Computed values

compound & symmetry & method & remark & electron band mass [m_0] \\
\hline
GaAl3PSb3 & Cm & GGA-PBEsol & - & 0.09 \\
LiCaAs & P4/nmm & WC & - & 0.20 \\
Au$_{3}$RbS$_{2}$ & #164 & PBEsol+D3(BJ) & doubtful & 0.34 \\
Th$_{2}$HfO$_{3}$I$_{6}$ & #8 & LDA & - & 0.49 \\
GaTlMg$_{2}$Li$_{2}$O$_{6}$ & #5 & GGA-PBEsol & - & 0.30 \\
BeNaAs & #187 & SCAN & doubtful & 0.39 \\
Hf$_{3}$S$_{4}$Se$_{2}$ & #156 & HSE06+D3(BJ) & - & 0.55 \\
ZnBaSbH & #156 & r²SCAN & - & 0.17 \\
ZnGa2Se2Te2 & P1 & GGA-PBEsol & - & 0.12 \\
ScLiCl$_{4}$ & #10 & rVV10 & doubtful & 1.49 \\
Be$_{2}$Li$_{3}$NaTe$_{3}$S & #8 & r²SCAN & - & 0.75 \\
MgCd2PbSSe3 & Pm & GGA-PBEsol & - & 0.24 \\
Sr$_{2}$AsPS$_{6}$ & #146 & mBEEF & - & 1.01 \\
Li2YAlSeS3 & Pm & GGA-PBEsol & - & 0.44 \\
Zn$_{3}$CdBeSe$_{5}$ & #44 & optPBE-vdW & - & 0.11 \\
SnZrCa$_{2}$N$_{4}$ & #10 & TASK & - & 0.42 \\
Al$_{2}$Ga$_{2}$TeS$_{3}$Se$_{2}$ & #1 & r²SCAN & doubtful & 0.28 \\
IrAuO$_{2}$ & #194 & GGA-PBEsol & - & 0.60 \\
HgCd$_{3}$S$_{3}$Se & #156 & r²SCAN & - & 0.10 \\
ZnBeBr$_{4}$ & #23 & TASK & - & 0.90 \\
Nb$_{2}$YK$_{2}$CsO$_{8}$ & #164 & LDA & - & 0.97 \\
Be4CdTe5 & I-4m2 & r²SCAN & - & 0.38 \\
CaRb$_{2}$I$_{3}$Cl & #71 & EV93 & - & 0.39 \\
CaZn2Se3 & P3m1 & r²SCAN & - & 0.16 \\
sodium lanthanum titanate (NaLaTi$_{2}$O$_{6}$) & #12 & GGA-PBEsol & - & 1.89 \\
AuAs3O8 & C2/m & r²SCAN & - & 0.61 \\
CuAgNa$_{2}$Te$_{2}$ & #187 & r²SCAN & - & 0.11 \\
AgMgBr$_{3}$ & #148 & GGA-PBEsol & - & 0.29 \\
K$_{6}$H$_{4}$IBr & #12 & r²SCAN & doubtful & 0.60 \\
Zn$_{3}$TeO$_{2}$ & #36 & r²SCAN & - & 0.15 \\
scandium niobate (ScNbO$_{4}$) & #12 & r²SCAN & - & 1.03 \\
RhHfLiGe & #216 & GGA-PBEsol & - & 0.56 \\